## ilmenite-type magnesium metagermanate (space group R$\bar{3}$), Mo substituting for Mg, substituted fraction x = 1/8
BLYP results
net magnetic moment of the simulation cell (spin only): 2.074 μB
largest local spin magnetic moment μ$_{spin}$: 1.759 μB

## TiP2O6F2 (space group P-3), Si substituting for P, 1 in 6
rVV10 results
remark: doubtful: the moment doesn't fit the electron count, so bands are partly filled on this k-mesh
net magnetic moment of the simulation cell (spin only): 0.556 μB
largest local spin magnetic moment μ$_{spin}$: 0.032 μB

## ordered In$_{0.375}$Ga$_{0.625}$N (space group Pm), neutral In vacancy defect (site 2 of 3), 32-atom supercell
r2SCAN+D3(BJ)-ATM results
net magnetic moment of the simulation cell (spin only): 3 μB
largest local spin magnetic moment μ$_{spin}$: 0.675 μB

## MnFeIr2Co2Ga2 (space group P-4m2), Cu substituting for Mn, 1 in 4
r²SCAN results
remark: doubtful
net magnetic moment of the simulation cell (spin only): 36.07 μB

## KB$_{2}$SbO$_{6}$ (space group R$\bar{3}$), neutral Cu interstitial, 40-atom supercell
HSE results
remark: doubtful
net magnetic moment of the simulation cell (spin only): 0.000 μB
largest local spin magnetic moment μ$_{spin}$: 0.000 μB

## cubic perovskite strontium titanium oxide, Hf substituting for Sr, substituted fraction x = 1/8
BEEF-vdW results
remark: doubtful: the moment doesn't fit the electron count, so bands are partly filled on this k-mesh
net magnetic moment of the simulation cell (spin only): 0.665 μB
largest local spin magnetic moment μ$_{spin}$: 0.074 μB

## orthorhombic strontium zirconium oxide (space group Pnma), Mo substituting for Zr, 25% Mo-doped
SCAN results
net magnetic moment of the simulation cell (spin only): 2 μB
largest local spin magnetic moment μ$_{spin}$: 1.575 μB

## ordered Mg$_{0.25}$Zn$_{0.75}$S (space group Pmm2), In substituting for Mg, substituted fraction x = 1/4
WC results
net magnetic moment of the simulation cell (spin only): 0.926 μB
largest local spin magnetic moment μ$_{spin}$: 0.294 μB

## calcium chloride (space group P4$_{2}$/mnm), Y substituting for Ca, substituted fraction x = 1/8
rMS-RPBEl results
net magnetic moment of the simulation cell (spin only): 0.999 μB
largest local spin magnetic moment μ$_{spin}$: 0.634 μB

## Na3TeH (space group P63/mmc), As substituting for Te, 1 in 6
GGA-PBEsol results
net magnetic moment of the simulation cell (spin only): 1 μB
largest local spin magnetic moment μ$_{spin}$: 0.232 μB

## yttrium sesquisulfide (space group Pnma), As substituting for S (5-fold site), 8.33% As-doped
LDA results
remark: doubtful
net magnetic moment of the simulation cell (spin only): 0.371 μB
largest local spin magnetic moment μ$_{spin}$: 0.101 μB

## Co$_{2}$NiAg intermetallic (space group I4/mmm), Li substituting for Ag, substituted fraction x = 1/9
r²SCAN results
remark: doubtful
net magnetic moment of the simulation cell (spin only): 39.9 μB

## baddeleyite-type TaNO, Cu substituting for Ta, substituted fraction x = 1/8
GGA-PBEsol results
net magnetic moment of the simulation cell (spin only): 0.018 μB
largest local spin magnetic moment μ$_{spin}$: 0.341 μB

## P2S5 (space group C2/c), Cl substituting for S (site 2 of 3), 1 in 40
LDA results
net magnetic moment of the simulation cell (spin only): 1 μB
largest local spin magnetic moment μ$_{spin}$: 0.321 μB

## magnesium vanadium oxide MgV$_{2}$O$_{5}$ (space group Cmcm), Cd substituting for vanadium, 8.33% Cd-doped
AM05 results
net magnetic moment of the simulation cell (spin only): 8.998 μB
largest local spin magnetic moment μ$_{spin}$: 0.959 μB

## barium magnesium fluoride Ba$_{2}$MgF$_{6}$ (space group P$\bar{3}$m1), O substituting for F, substituted fraction x = 1/18
optB88-vdW results
net magnetic moment of the simulation cell (spin only): 1 μB
largest local spin magnetic moment μ$_{spin}$: 0.704 μB

## AgCN$_{4}$H$_{4}$ (space group P$\bar{1}$), neutral H interstitial, 40-atom supercell
LDA results
net magnetic moment of the simulation cell (spin only): 1 μB

## magnesium aluminum oxide spinel (space group Fd$\bar{3}$m), Y substituting for Mg, substituted fraction x = 1/8
PBEsol+U results
remark: doubtful
net magnetic moment of the simulation cell (spin only): 0.002 μB
largest local spin magnetic moment μ$_{spin}$: 0.000 μB

## petedunnite (ZnCaSi$_{2}$O$_{6}$) (space group C2/c), Fe substituting for Si, substituted fraction x = 1/8
r2SCAN+rVV10 results
net magnetic moment of the simulation cell (spin only): 4 μB
largest local spin magnetic moment μ$_{spin}$: 2.988 μB

## RaB$_{2}$PbO$_{6}$ (space group R$\bar{3}$), Si substituting for B, substituted fraction x = 1/8
GGA-PBEsol results
net magnetic moment of the simulation cell (spin only): 1 μB
largest local spin magnetic moment μ$_{spin}$: 0.150 μB

## Cd$_{3}$Mg$_{3}$S$_{5}$Te (space group Cm), As substituting for S (site 3 of 5), substituted fraction x = 1/15
BLYP results
remark: doubtful
net magnetic moment of the simulation cell (spin only): 0.002 μB
largest local spin magnetic moment μ$_{spin}$: 0.121 μB

## MgCdZn3O5 (space group Cm), neutral Zn vacancy (site 2 of 3), 30-atom cell
GAM results
net magnetic moment of the simulation cell (spin only): 2 μB
largest local spin magnetic moment μ$_{spin}$: 0.346 μB

## Cs2MoCl4I2 (space group I4/mmm), neutral Cl vacancy, 36-atom cell
r2SCAN+rVV10 results
net magnetic moment of the simulation cell (spin only): 9 μB
largest local spin magnetic moment μ$_{spin}$: 1.893 μB

## Ag3PS4 (space group Pmn21), Cr substituting for Ag (site 1 of 2), 1 in 12
SCAN+rVV10 results
net magnetic moment of the simulation cell (spin only): 5 μB
largest local spin magnetic moment μ$_{spin}$: 4.157 μB

## ZrSn3S8 (space group P3m1), P substituting for S (site 4 of 8), 1 in 24
mTASK results
net magnetic moment of the simulation cell (spin only): 1 μB
largest local spin magnetic moment μ$_{spin}$: 0.367 μB

## Cr$_{2}$MnGeTe$_{6}$ (space group R3), Pb substituting for Cr (site 1 of 2), substituted fraction x = 1/6
HSE results
net magnetic moment of the simulation cell (spin only): 24.39 μB
largest local spin magnetic moment μ$_{spin}$: 4.055 μB

## elpasolite CrNaK$_{2}$F$_{6}$, Co substituting for Cr, substituted fraction x = 1/4
GGA-PBEsol results
remark: doubtful: the moment doesn't fit the electron count, so bands are partly filled on this k-mesh
net magnetic moment of the simulation cell (spin only): 12.27 μB
largest local spin magnetic moment μ$_{spin}$: 2.934 μB

## wolframite-type scandium tantalate (space group P2/c), Ce substituting for Sc, substituted fraction x = 1/4
r2SCAN+SOC results
net magnetic moment of the simulation cell (spin only): 0.981 μB
largest local spin magnetic moment μ$_{spin}$: 0.935 μB
maximum on-site orbital magnetic moment (absolute value): 0.188 μB

## SrO$_{4}$Cl$_{2}$, neutral Sr vacancy defect in a sheet, 28-atom supercell
GGA-PBEsol results
net magnetic moment of the simulation cell (spin only): 2 μB
largest local spin magnetic moment μ$_{spin}$: 0.069 μB

## InAl3N3P (space group Pm), neutral Al vacancy (site 1 of 3), 32-atom cell
r²SCAN results
net magnetic moment of the simulation cell (spin only): 1 μB
largest local spin magnetic moment μ$_{spin}$: 0.598 μB

## UV2O6 (space group P-31m), Ga substituting for V, 1 in 6
LDA+U results
net magnetic moment of the simulation cell (spin only): 10 μB
largest local spin magnetic moment μ$_{spin}$: 1.051 μB

## Ga$_{3}$P$_{2}$As (space group P6$_{3}$mc), neutral P vacancy defect (site 1 of 2), 36-atom supercell
mBEEF results
remark: doubtful
net magnetic moment of the simulation cell (spin only): 1 μB